Task: estimate the PBE+U result for MgZnHf₂O₆ in R3 (remark: doubtful: it includes the strain energy of another functional's geometry).
Answer: mixing energy relative to ZnHfO₃ and MgHfO₃ in the R3c structure 0.156 meV per atom